Formula	Symmetry	Theory	Computed E_g [eV]
orthorhombic KSiON	Pca2_1	DFT-HSE06	5.63
monoclinic AgAu2I3	C2/m	DFT-HSE06	2.52